Computed values

- Co3Ni5 [P2/m]: HSE06 (remark: doubtful: it includes the strain energy of another functional's geometry) formation energy -0.09 eV/atom
- Y5SiSe4 [I4/m]: MS1 (remark: doubtful: it includes the strain energy of another functional's geometry) formation energy -1.72 eV/atom
- alpha-Y$_{2}$NCl$_{3}$: PBEsol formation energy -2.23 eV/atom
- CaVGe$_{3}$ [P6$_{3}$/mmc]: PBEsol formation energy -0.43 eV/atom
- ScPtAgZn [F$\bar{4}$3m]: SCAN+rVV10 (remark: doubtful: it includes the strain energy of another functional's geometry) formation energy -0.70 eV/atom
- CuGa4 [P3121]: LDA (remark: doubtful: it includes the strain energy of another functional's geometry) formation energy -0.02 eV/atom
- beta-RbCuC$_{2}$: r²SCAN formation energy 0.18 eV/atom
- CsKSr$_{2}$STe$_{2}$ [Cm]: MS2 (remark: doubtful: it includes the strain energy of another functional's geometry) formation energy -1.49 eV/atom
- CoPd3Zr2Si4 [C222]: r²SCAN formation energy -0.79 eV/atom
- NbZrTi2As2 [Cmcm]: OFR2 formation energy -0.86 eV/atom
- Zr$_{2}$Ni$_{3}$ [Cmce]: HSE06 formation energy -0.32 eV/atom
- SrCuSF [P4/nmm]: SG4 (remark: doubtful: it includes the strain energy of another functional's geometry) formation energy -2.05 eV/atom